When TaNbV₄N₆ (tantalum niobium vanadium nitride) (Amm2) is calculated with r2SCAN meta-GGA, the average distance from V to its 6 nearest neighbors is 2.101 angstrom. We ran DFT (PBEsol) on TiV2C3 (Immm) and found that its average distance from V to its 6 nearest neighbors is 2.079 angstrom. We ran r2SCAN meta-GGA on TaNb₂V₃N₆ (tantalum niobium vanadium nitride) (Amm2) and found that its average distance from V to its 6 nearest neighbors is 2.121 angstrom.